First-principles data

| compound | space group | system | method | remark | result |
|---|---|---|---|---|---|
| inner-sphere complexation of [CeF2(H2O)6]²⁺ with F⁻ in water to give [CeF3(H2O)5]⁺ and H2O | - | - | ωB97M-V/SMD//B3LYP-D4 with 12 explicit outer waters | this method missed its lab check; the method's mean absolute error on like measurements is 1.8 log units | decadic logarithm of the complexation constant at 25 °C 8.1; standard reaction Gibbs energy at 25 °C -46.4 kJ/mol |
| amorphous In-Ga-Zn-O (In:Ga:Zn = 2:1:3) | - | Zn atom (bonded to 5 O; 3.08 Å from the defect) at an O vacancy (charge +2; the missing O was bonded to 1 In and 2 Zn; nearest metals Zn at 2.2 Å, Zn at 2.3 Å, In at 2.4 Å, Zn at 3.1 Å and In at 3.1 Å) | HSE06 on r²SCAN geometries | such values missed their lab check; a learned potential made the glass; the sign means little, as η is near 1 | zinc-67 quadrupolar coupling C_Q -20.7 MHz |
| gas-phase silylation reaction Nb(CH3)3Cl2 + SiH4 → Nb(SiH3)(CH3)2Cl2 + CH4 | - | - | r²SCAN-D4//ωB97X-D3(BJ) | not checked against measurements | enthalpic barrier at 298 K from infinitely separated reactants along the singlet reaction path 99.3 kJ/mol |
| hexagonal wurtzite ZnO | - | stress-free, single domain | r²SCAN+rVV10 | - | e33 1.33 C/m²; e31 -0.67 C/m²; e15 -0.53 C/m²; e31,f -1.38 C/m² |
| a-SiO2 (4.1 OH/nm²) | - | reaction [C4H9O3P]H* + Ru(EtCp)(dmpd) → [C4H9O3P]Ru(EtCp)* + Hdmpd (Ru(EtCp)(dmpd) = (2,4-dimethylpentadienyl)(ethylcyclopentadienyl)ruthenium) at a full inhibitor layer of butylphosphonic acid (bound by BuPO3H2 + OH* → PC4H10O3* + H2O; 3.4 per nm²), 1.45 nm² supercell | optB88-vdW//r²SCAN+rVV10 | not checked against measurements; a higher saddle may lie on the way; an unconfirmed saddle; one patch of a glass that a learned potential made; the slab has a lower form | ΔE_TS (vs. separated reactants) 0.43 eV; energy barrier with respect to the adsorbed state 1.61 eV |
| amorphous InGaZnO4 generated with a cooling rate of 270 K/ps | - | O atom (bonded to 2 In, 1 Ga and 1 Zn; 3.51 Å from the defect) at an O vacancy holding one H (charge +1; as H on metal; the missing O was bonded to 1 In, 1 Ga and 1 Zn; nearest metals Ga at 1.8 Å, Zn at 1.9 Å, In at 2.2 Å, Zn at 3.2 Å and Ga at 3.2 Å) | HSE06 on r²SCAN geometries | such values missed their lab check; a learned potential made the glass | NQCC C_Q for ¹⁷O -1.39 MHz |
| a free-standing (001) film of 6 cation layers cut from monoclinic (P21/c) Hf0.5Zr0.5O2 | - | Hf and Zr in alternate planes, at -3% biaxial strain, bare | LDA on r²SCAN+rVV10 geometries | not checked against measurements | surface energy (mean of both faces, relative to the equally strained crystal) 1.78 J m⁻²; relative energy (unstrained monoclinic P21/c bulk taken as zero) 509.4 meV per cation; E_bulk(parent crystal, same strain) − E_bulk(monoclinic P21/c, unstrained) 46.0 meV per cation; absolute value of the vacuum-level discontinuity across the film 0.09 eV |
| HF adsorbed on Mo(321) precovered with 7.2 F per nm² | - | 1.11 nm² cell | rev-vdW-DF2 | this method missed its lab check on clean surfaces; an adsorbed state may be short-lived | adsorption energy E_ads (negative = bound) -0.40 eV; change in E_ads with respect to the pristine surface (positive = less strongly bound) 0.15 eV |
| V_O in a-In-Ga-Zn-O (In:Ga:Zn = 2:1:2) | - | - | HSE06 (relaxed in HSE06) | a learned potential made the glass; probably too shallow; leaves out levels buried in the valence band; some of its traps are shallow in r2SCAN, and may ionise in a larger cell | scatter (standard deviation) over sites of the occupied Kohn-Sham defect level, q = 0 0.30 eV |
| Pt(CH2CHCH2)(CH2CCH2)* → Pt(CH2CHCH2)* + CH2CCH2* on Pt(111) | - | - | r²SCAN+rVV10//rev-vdW-DF2 | this method puts whole depositions too far uphill | reaction energy at infinite separation of the adsorbed species -0.15 eV |
| Si-Si bond cleavage in SiHF2-SiH3 (a cluster model of silicon) by HF2⁻ in aqueous solution | - | 3 added explicit waters, c(etchant) = 1 mol/L, along the associative path | ωB97M-V/C-PCM//B3LYP-D4 | this method missed its lab check | complexation free energy at 25 °C (reactant complex minus separated reactants) 15.8 kJ/mol; Gibbs energy of activation Δ‡G for TS1 measured from the isolated reactants (formation of the Si-F bond, 25 °C) 16.8 kJ/mol; ΔG of the first intermediate (adduct) vs. separated reactants at 25 °C -1.1 kJ/mol; Gibbs free energy ΔG at 25 °C of the second transition state, in which the Si–F bond forms and hydrogen is transferred, referenced to infinitely separated reactants 30.7 kJ/mol; Gibbs free energy of the second intermediate (adduct) relative to the separated reactants at 25 °C 34.1 kJ/mol; Gibbs energy of the third transition state relative to the separated reactants (Si-Si breaks, 25 °C) 64.9 kJ/mol |
| an isolated pair of neutral La and Pt atoms | - | lowest electronic state found, spin-unrestricted | scalar-relativistic r²SCAN | spin-contaminated, so the true ground state's may differ | net number of unpaired spins at a separation of 0.7 Å 1 |
| reaction CF2Cl2(g) + e⁻ → CF2Cl⁺(g) + Cl⁻(g) + e⁻ | - | - | B2GP-PLYP-D3(BJ)//ωB97X-D3(BJ) | not checked against measurements | 0 K thermochemical threshold energy 8.32 eV |
| the reaction CHCHCHCCH* → CHCHCCH* + CH* on Ni/Si-terminated NiSi(010) (axes b < a < c) | - | - | harmonic transition-state theory on RPBE//rev-vdW-DF2 | - | log10 of the forward rate constant in s⁻¹ at 200 °C -2.2; log10 of the forward rate constant in s⁻¹ at 300 °C 0.4; log10 of the forward rate constant in s⁻¹ at 400 °C 2.3; log10 of the reverse reaction rate per site in s⁻¹ at unit coverages and 300 °C -2.1 |
| SiCl2OCH(CH2N(CH3)2)(CH3)* on Ni-terminated δ-Ni2Si(100) (b < a < c setting) | - | - | rev-vdW-DF2 | this method missed its lab check | formation energy (against CH4(g), NH3(g), H2O(g), SiH4(g), HCl(g) and H2(g)) -0.69 eV |
| the gas-phase dissociative electron attachment e⁻ + GeMe3(NHMe) → GeMe2(NHMe)⁻ + CH3 | - | - | ωB97M-V//ωB97X-D3(BJ) | not checked against measurements | 0 K thermochemical threshold energy 2.04 eV |
| elemental iron | Im-3m | cleavage fracture on (110) planes, cut across the 1.97 Å interlayer gap | GGA-PBEsol | - | cohesive stress at a rigid separation of 0.15 Å 21.3 GPa; cohesive stress at a rigid separation of 0.3 Å 33.3 GPa; cohesive stress at a rigid separation of 0.45 Å 39.0 GPa; cohesive stress at a rigid separation of 0.6 Å 40.1 GPa; cohesive stress at a rigid separation of 0.8 Å 37.1 GPa; cohesive stress at a rigid separation of 1.05 Å 30.5 GPa |
| a Ge dangling bond (backed by two Ge and one O) near the interface of HfO2 on Ge(001) | - | 0.4 Å into the Ge from interface 2, the lower (001) face of Ge against HfO2, total charge +1, reaction: Ge-H + H on an anion → bare Ge + H2 | HSE06 + transition-state theory with a kT/h prefactor | one path at one site in one model; the bonds that change differ from those named; may include a change elsewhere in the stack; not checked against measurements | lg(k_f/s⁻¹), ZPE-corrected, at 125 °C -15.6; lg(k_f/s⁻¹), ZPE-corrected, at 400 °C -3.7 |
| amorphous In2O3 | - | In atom (bonded to 6 O; to 5 O without the defect; 3.32 Å from the defect) at interstitial H (charge -1; as a hydroxyl; nearest metals In at 2.6 Å, In at 2.7 Å, In at 2.8 Å, In at 2.8 Å and In at 3.1 Å) | LAK on r²SCAN geometries | such values missed their lab check, which had only other elements; a learned potential made the glass; it may ionize in a larger cell; metals trap two of the electrons, and in HSE06 such forms are almost never as stable as charge +1; includes a lasting rearrangement of the glass | C_Q(¹¹⁵In) -186 MHz |
| HfO2(-111) (monoclinic, fluorinated surface, 18.3 F/nm²) | - | ligand transfer F* + TiCl4 → Cl* + TiFCl3, which hands Cl to a top Hf atom (originally bonded to 5 F and 3 O), 1.31 nm² surface cell | r²SCAN+rVV10 | the ligand ends on another atom; the starting site has a lower form; the surface is metastable, as it has a lower form | ΔZPE of reaction (separated reactants → separated products) 0.00 eV |
| the reaction CHCHCHCC* → CHCHCH* + C2* on Al-terminated θ-CuAl2(001) | - | - | harmonic transition-state theory on r²SCAN+rVV10//rev-vdW-DF2 | the same calculation in rev-vdW-DF2 missed its lab check on barriers | log10 of the forward rate constant in s⁻¹ at 200 °C 3.1; log10 of the forward rate constant in s⁻¹ at 300 °C 4.9; log10 of the forward rate constant in s⁻¹ at 400 °C 6.2; log10 of the reverse reaction rate per site in s⁻¹ at unit coverages and 300 °C 8.2 |
| substitutional N on the O site in amorphous In-Zn-O (In:Zn = 2:1) | - | 4-fold O site, pre-defect distances 2.07/2.10 Å to Zn and 2.17/2.32 Å to In | r²SCAN | a learned potential made the glass; not checked against measurements, and a related check on crystals missed; one site in one model; in a larger cell the conduction band may take its electrons | incorporation energy of ½N2 into the O vacancy (initial charge +2, final charge -1, Fermi energy at the CBM, negative if exothermic) 2.38 eV |
| sapphire (aluminum(III) oxide) | - | indium substituting for aluminum, charge -1, spin 1/2, about C3 symmetry, nucleus: O with 4 Al at 1.86 to 1.99 Å, 3.12 Å from the atom with the most spin, mean of 3 alike | HSE | this charge is never the stable one | l = 1 component of the spin population in the atom's PAW sphere 0.007 electrons |
| gas-phase ligand exchange Cu(acac)2 + AlH(CH3)2 → CuH(acac) + Al(acac)(CH3)2 | - | acac: acetylacetonate | transition-state theory with Eckart tunneling on r²SCAN-D4//ωB97X-D3(BJ) | not checked against measurements; in ωB97M-V at 300 °C it's limited by collisions, so only an upper bound; overstated, as the saddle lies below the reactants | log₁₀[k_∞(100 °C)/(cm³ molec⁻¹ s⁻¹)] -9.5; log₁₀[k_∞(200 °C)/(cm³ molec⁻¹ s⁻¹)] -9.4; log₁₀[k_∞(300 °C)/(cm³ molec⁻¹ s⁻¹)] -9.4; log₁₀[k_∞(400 °C)/(cm³ molec⁻¹ s⁻¹)] -9.4 |